Formula & Symmetry & Case & Theory & Energy per atom referenced to the R3c atomic arrangement [meV atom⁻¹] \\
\hline
ZnPbO₃ & R32 & R32 ordering, 57% unlike pairs & r²SCAN+rVV10 & 13.24 \\